Calculations on AgAu2Cu9 [P-3m1] with hybrid DFT (HSE06) yield a computed band gap E_g of 0.00 eV.